CuAu-I InAlAs₂; r2SCAN+rVV10; crystal density: 4.80 g/cm^3; energy relative to competing phases: 12 meV per atom; atomization energy per atom: 3.60 eV per atom
Y3AlO (space group Pm-3m); r2SCAN, with independent particles; imaginary refractive index k of the film at 365 nm: 2.19; refractive index n of the film at 365 nm: 1.69
Cd2TeO5 (space group C2/c), (100) surface; r2SCAN; ionisation energy: 5.8 eV
Tm₂GaSi (space group #11); r2SCAN (remark: 4f moments left out; the magnetic order is undecided); total magnetic moment per atom: 0.1 Bohr magnetons per atom
Hg₂CdTe₂S (space group #36); HSE06+D3; calculated direct band gap: 0.75 eV; crystal density: 7.33 g/cm^3; energy relative to competing phases: 54 meV per atom
YAlSe₃ (space group #62); r2SCAN; formation energy: -1.5 eV per atom
SiNCl (space group #29); r2SCAN; formation energy: -1.4 eV per atom
CdGaSbTe (space group R3m), (11-20) surface; r2SCAN+rVV10; γ_surf: 0.5 J m-2